## Sn₂RhCr [P2₁, No. 4]
r2SCAN results
largest atomic moment: 3.40 μB
magnetisation: 0.00 T
size of the spin polarisation at Fermi level: 0.00 %
lead of parallel spins over the best other order: -11 meV per magnetic atom

## La2FeS4 [P2/c]
r2SCAN+rVV10 results
largest atomic moment: 3.18 μB
magnetisation: 0.00 T
lead of parallel spins over the best other order: -65 meV per magnetic atom

## Mn₂IrO₆ [Pm, No. 6]
r2SCAN+U results
largest atomic moment: 3.34 μB
magnetisation: 0.54 T
size of the spin polarisation at Fermi level: 77 %
lead of parallel spins over the best other order: -37 meV per magnetic atom

## LaHf4Mo2 [P4/nmm]
r2SCAN results
remark: the magnetic order is undecided
largest atomic moment: 0.17 μB
magnetisation: 0.01 T
size of the spin polarisation at Fermi level: 0.00 %

## OsFeMn₂ [P4/mmm, No. 123]
r2SCAN results
largest atomic moment: 3.52 μB
magnetisation: 0.67 T
size of the spin polarisation at Fermi level: 27 %
lead of parallel spins over the best other order: -177 meV per magnetic atom

## HfNbSe4 [P63/mmc]
r2SCAN+rVV10 results
remark: the magnetic order is undecided
largest atomic moment: 0.58 μB
magnetisation: 0.07 T
size of the spin polarisation at Fermi level: 70 %
lead of parallel spins over the best other order: 0.0 meV per magnetic atom

## ZnCo₂Ti₅C₅ [P4/mmm, No. 123]
r2SCAN results
largest atomic moment: 1.55 μB
magnetisation: 0.00 T
size of the spin polarisation at Fermi level: 0.00 %
lead of parallel spins over the best other order: -6.8 meV per magnetic atom

## RuAlO₄ [P4̄2₁m, No. 113]
r2SCAN results
largest atomic moment: 1.41 μB
magnetisation: 0.00 T
lead of parallel spins over the best other order: -139 meV per magnetic atom